Calculated properties

crystal & space group & system & theory & remark & result \\
\hline
SrSb$_2$F$_{12}$ & P$\bar{1}$ & electrons & r2SCAN + SOC & - & thermopower at room temperature for a doping level of 1e+21 cm⁻³ -25 μV K⁻¹ \\
α-V$_2$O$_5$ & - & Cl on the O site, 4e site at (0.25, 0.1, 0.49), most favorable growth conditions for the defect & r2SCAN+rVV10 with HSE06 band edges & further charges may be stable & formation energy (charge +1, Fermi level at VBM) -1.03 eV \\
La$_2$PdPt$_2$ & Immm & - & r2SCAN meta-GGA & - & V$_{zz}$ at the Pt nucleus 38.2 ×10²¹ V/m²; quadrupole asymmetry parameter for platinum 0.39 \\
Tl2UPu2Se6 & C2/m & - & r2SCAN+rVV10 & - & ⟨q$_{Bader}$⟩(Tl) 0.58 e; ⟨q$_{Bader}$⟩(U) 1.97 e; ⟨q$_{Bader}$⟩(Pu) 1.72 e; ⟨q$_{Bader}$⟩(Se) -1.09 e \\
WTe$_2$ & P$\bar{6}$m2 & electrons & r2SCAN + SOC & The undoped crystal's own electrons and holes change the coefficient by 10 μV/K or more up to 10¹⁹ per cm³ at 900 K, and the second set's often at heavier doping and lower temperature too. Those values hang on the gap, and on giving electrons and holes the same relaxation time. r2SCAN usually makes a gap too narrow. HSE06 gives these bands a gap of 0.97 eV & largest ratio of power factor to scattering time at room temperature 26 ×10¹⁰ W/(m K² s); largest ratio of power factor to scattering time at 600 K 58 ×10¹⁰ W/(m K² s); largest ratio of power factor to scattering time at 900 K 81 ×10¹⁰ W/(m K² s) \\
Rb$_3$Fe$_2$H$_9$ & P6$_3$/mmc & - & HSE06 hybrid DFT & - & calculated direct band gap 2.98 eV \\
GdY(PO$_4$)$_2$ & I$\bar{4}$m2 & - & r2SCAN + SOC & - & orbital magnetic moment of gadolinium with spins along c 0.015 Bohr magnetons; m$_{orb}$(Gd) for M ∥ a 0.014 Bohr magnetons \\
C$_{12}$H$_{16}$CaK$_2$N$_{12}$O$_{16}$ & C2/m & H-site vacancy, crystallographic position 8j, x/a = 0.18, y/b = 0.31, z/c = 0.17 & r2SCAN+rVV10 with HSE06 band edges & - & transition level ε(+1/0) measured from the VBM 1.11 eV; transition level ε(+1/0) measured down from the CBM 5.09 eV; transition level ε(0/−1) measured from the VBM 1.94 eV; transition level ε(0/−1) measured down from the CBM 4.26 eV \\
FeOF & Pnma & - & r2SCAN + SOC & - & m$_{orb}$(Fe) for M ∥ b 0.015 Bohr magnetons; m$_{orb}$(O) for M ∥ b -0.002 Bohr magnetons; m$_{orb}$(Fe) for M ∥ a 0.015 Bohr magnetons; m$_{orb}$(O) for M ∥ a 0.001 Bohr magnetons \\
V$_3$GeCN & P$\bar{3}$m1 & - & r2SCAN + SOC & - & magnetocrystalline anisotropy constant 0.066 MJ/m³; magnetic anisotropy energy (MAE) 0.011 meV per magnetic atom \\
interface between CuPd(110) and Mo$_2$C(101) & - & - & r2SCAN+rVV10 & - & interface separation energy 3.32 J/m2; work of adhesion W$_{ad}$ (at most 2γ_metal) 3.32 J/m2; θ$_c$ 46 degrees \\
Ag2O3 & Fdd2 & O vacancy, site 16b at 0.02 0.33 0.12 & DD-RSH-CAM & - & transition level ε(+2/+1) measured from the VBM 0.89 eV; transition level ε(+2/+1) measured down from the CBM 1.04 eV \\
Y2MoO3(SeO3)3 & P-1 & C on O's site, site 2i at 0.08 0.6 0.38, in the growth that favours it most & r2SCAN with HSE06 band edges & further charges may be stable & formation energy (charge +3, Fermi level at VBM) 0.08 eV \\
MgGe$_{0.625}$Si$_{0.375}$As$_2$ & I$\bar{4}$2d & random alloy & HSE06 hybrid DFT & - & calculated bandgap bowing coefficient b 0.27 eV \\
barium tetragermanate-type BaSi$_4$O$_9$ & P321 & native Ba interstitial & r2SCAN with HSE06 band edges & further charges may be stable & transition level ε(+2/+1) measured from the VBM 4.83 eV; transition level ε(+2/+1) measured down from the CBM 1.62 eV; transition level ε(+1/0) measured down from the CBM 0.25 eV \\
Mg3ZnAl & C2/m & - & r2SCAN meta-GGA & - & elastic constant C$_{44}$ 6.3 GPa; elastic constant C$_{35}$ 1.2 GPa \\
MgB9N & R-3m & C on N's site & HSE06 hybrid DFT & - & transition level ε(+1/0) measured from the VBM 0.18 eV; transition level ε(+1/0) measured down from the CBM 2.19 eV; transition level ε(0/−1) measured from the VBM 1.49 eV; transition level ε(0/−1) measured down from the CBM 0.88 eV \\
Yb$_2$SnTaO$_6$ & C2/m & - & HSE06 hybrid DFT & - & largest unsigned sphere-projected magnetic moment among ytterbium sites 0.76 Bohr magnetons \\
TiNi$_{14}$Ga & P4/mmm & - & r2SCAN + SOC & - & magnetocrystalline anisotropy constant 0.49 MJ/m³; magnetic anisotropy energy (MAE) 0.045 meV per magnetic atom; μ₀H_a 2.5 T; magnetic hardness parameter κ 1.58; theoretical maximum energy product 49 kJ/m³ \\
CsH$_5$P$_2$O$_6$ & C2/c & holes & HSE06 + SOC & The holes are so heavy that they may hop rather than move in bands, which the calculation assumes & thermopower at 900 K for a doping level of 1e+18 cm⁻³ 837 μV K⁻¹; thermopower at 900 K for a doping level of 1e+19 cm⁻³ 638 μV K⁻¹; thermopower at 900 K for a doping level of 1e+20 cm⁻³ 440 μV K⁻¹; thermopower at 900 K for a doping level of 1e+21 cm⁻³ 240 μV K⁻¹ \\
interface between Au(111) and LiGaO$_2$(100) & - & - & r2SCAN+rVV10 with HSE06 band edges & - & electron Schottky barrier 1.67 eV \\
Ag2SiSe3 & P21/c & - & r2SCAN + SOC & The undoped crystal's own electrons and holes change the coefficient by 10 μV/K or more up to 10¹⁸ per cm³ at 900 K, and the second set's often at heavier doping and lower temperature too. Those values hang on the gap, and on giving electrons and holes the same relaxation time. r2SCAN usually makes a gap too narrow. HSE06 gives these bands a gap of 1.68 eV & undoped electrical conductivity over relaxation time at 600 K 0.00011 ×10¹⁸ per Ω m s \\
Co$_2$PdNb$_4$Se$_{12}$ & C2/m & - & r2SCAN + SOC & The undoped crystal's own electrons and holes change the coefficient by 10 μV/K or more up to 10²⁰ per cm³ at 300 K, up to 10²¹ at 600 K and up to 10²¹ at 900 K, and the second set's often at heavier doping and lower temperature too. Those values, of which some even have their sign reversed, hang on the overlap, and on giving electrons and holes the same relaxation time. r2SCAN can close a real gap & intrinsic Seebeck coefficient at room temperature with DOS scattering -48 μV K⁻¹; intrinsic Seebeck coefficient at 600 K with DOS scattering -65 μV K⁻¹ \\
tetradymite-type Bi2Te2Se & R-3m & holes & r2SCAN + SOC & The undoped crystal's own electrons and holes change the coefficient by 10 μV/K or more up to 10¹⁸ per cm³ at 300 K, up to 10¹⁹ at 600 K and up to 10²⁰ at 900 K, and the second set's often at heavier doping and lower temperature too. Those values, of which some even have their sign reversed, hang on the gap, and on giving electrons and holes the same relaxation time. r2SCAN usually makes a gap too narrow. HSE06 gives these bands a gap of 0.27 eV & thermopower at 900 K for a doping level of 1e+18 cm⁻³ -5 μV K⁻¹ \\
Bi$_2$TeI & R$\bar{3}$m & electrons & HSE06 + SOC & - & thermopower at room temperature for a doping level of 1e+18 cm⁻³ 9 μV K⁻¹; thermopower at room temperature for a doping level of 1e+19 cm⁻³ 4 μV K⁻¹ \\
F$\bar{4}$3m GaAs(100)/I$\bar{4}$2d ZnGeAs$_2$(100) heterointerface, fit 2 & - & - & r2SCAN+rVV10 with HSE06 band edges & not checked against measurements & valence-band offset (GaAs minus ZnGeAs$_2$) -0.12 eV; conduction-band offset (GaAs minus ZnGeAs$_2$) 0.16 eV \\
Ca$_2$HgOsO$_6$ & R3 & - & r2SCAN meta-GGA & - & magnitude of the Os quadrupole coupling constant 452 MHz; position of the highest-frequency peak in the osmium NQR spectrum 244 MHz \\
Rb$_2$KHg$_3$F$_{12}$ & P$\bar{1}$ & - & r2SCAN meta-GGA & - & minimum Hg–F interatomic distance 2.03 Å; minimum K–F interatomic distance 2.66 Å; minimum Rb–F interatomic distance 2.75 Å \\
CrVTe4 & C2/m & - & r2SCAN + SOC & - & magnetocrystalline anisotropy constant 0.13 MJ/m³; magnetic anisotropy energy (MAE) 0.061 meV per magnetic atom \\
HgIn$_8$ & I4/mmm & - & r2SCAN meta-GGA & - & energy above the hull (EAH) 24 meV atom⁻¹ \\
tetragonal FeSi$_2$ & - & - & r2SCAN meta-GGA & - & position of the lowest plasmon resonance 21.40 eV; bandwidth of hyperbolic dispersion 0.00 eV \\
HgCd4F10 & R-3m & - & r2SCAN meta-GGA & - & V$_{zz}$ at the Hg nucleus 1.67 ×10²¹ V/m²; quadrupole asymmetry parameter for mercury 0.00; magnitude of the Hg quadrupole coupling constant 15.6 MHz; position of the highest-frequency peak in the mercury NQR spectrum 7.82 MHz \\